- alpha-nickel molybdate (space group C2/m, No. 12), niobium substituting for molybdenum (site 1 of 2), 1 out of 4: r2SCAN total spin moment m$_{s}$ of the cell 7 μ_B, maximum local spin moment 1.640 μ_B
- barium metatantalate (space group C2/m, No. 12), tungsten substituting for tantalum, 1 out of 12: r2SCAN total spin moment m$_{s}$ of the cell 1 μ_B
- ε-iron monosilicide, rhodium substituting for iron, 1 out of 32: PBEsol total spin moment m$_{s}$ of the cell 0.999 μ_B, maximum local spin moment 0.145 μ_B
- barium orthovanadate (space group R-3m, No. 166), phosphorus substituting for oxygen (5-fold site), P doping level: 3.12%: vdW-DF-C09 total spin moment m$_{s}$ of the cell 1 μ_B, maximum local spin moment 0.630 μ_B
- sodium calcium aluminum antimonide (Na$_{3}$Ca$_{3}$AlSb$_{4}$) (space group P6$_{3}$mc, No. 186), neutral sodium vacancy, 44-atom simulation cell: optB88-vdW (remark: doubtful) total spin moment m$_{s}$ of the cell 0.000 μ_B, maximum local spin moment 0.000 μ_B
- AgNCO (space group R-3, No. 148), boron substituting for nitrogen, 1 out of 12: SCAN+rVV10 total spin moment m$_{s}$ of the cell 2 μ_B, maximum local spin moment 0.652 μ_B
- NaMnSi$_{2}$O$_{6}$ (space group C2/c, No. 15), neutral manganese vacancy, 40-atom simulation cell: r2SCAN total spin moment m$_{s}$ of the cell 9 μ_B, maximum local spin moment 2.615 μ_B
- Ir-Pt compound Ir$_{2}$Pt (space group I4/mmm, No. 139), nickel substituting for platinum, 1 out of 9: r2SCAN (remark: doubtful) total spin moment m$_{s}$ of the cell 2.603 μ_B
- indium gallium phosphide (InGa$_{2}$P$_{3}$) (space group P3m1, No. 156), neutral gallium vacancy (site 1 of 4), 36-atom simulation cell: r2SCAN (remark: doubtful: the moment doesn't fit the electron count, so bands are partly filled on this k-mesh) total spin moment m$_{s}$ of the cell 1.816 μ_B, maximum local spin moment 0.247 μ_B
- KSrBrI$_{2}$ (space group Cmcm, No. 63), neutral strontium antisite on the iodine site, 30-atom simulation cell: PBEsol (remark: doubtful: the moment doesn't fit the electron count, so bands are partly filled on this k-mesh) total spin moment m$_{s}$ of the cell 0.523 μ_B, maximum local spin moment 0.083 μ_B
- BaSi2 (space group P4332), Re substituting for Si, 1 in 16: PBEsol+SOC (remark: doubtful) total spin moment m$_{s}$ of the cell 0.264 μ_B, maximum local spin moment 0.061 μ_B, largest orbital moment magnitude on any atom 0.005 μ_B
- magnesium rhodium fluoride (MgRhF$_{6}$) (space group R-3, No. 148), bismuth substituting for rhodium, 1 out of 4: EV93 (remark: doubtful: the moment doesn't fit the electron count, so bands are partly filled on this k-mesh) total spin moment m$_{s}$ of the cell 2.848 μ_B, maximum local spin moment 0.662 μ_B
- rhombohedral lanthanum gallate (space group R-3c, No. 167), neodymium substituting for lanthanum, Nd doping level: 25%: PBEsol+SOC total spin moment m$_{s}$ of the cell 2.951 μ_B, maximum local spin moment 2.789 μ_B, largest orbital moment magnitude on any atom 1.681 μ_B
- ordered HfGe$_{0.5}$Si$_{0.5}$O$_{4}$ (space group C2, No. 5), lanthanum substituting for hafnium (site 1 of 2), 1 out of 4: mBJ total spin moment m$_{s}$ of the cell 1 μ_B, maximum local spin moment 0.364 μ_B
- Cu2PtC6N8H6 (space group P-3m1), Zn substituting for Cu, 1 in 6: r2SCAN+D3(BJ) total spin moment m$_{s}$ of the cell 1 μ_B, maximum local spin moment 0.133 μ_B
- strontium calcium iodide (Sr$_{2}$CaI$_{6}$), neutral iodine vacancy (next to 3 Sr) in a sheet, 45-atom simulation cell: PBEsol total spin moment m$_{s}$ of the cell 1 μ_B, maximum local spin moment 0.072 μ_B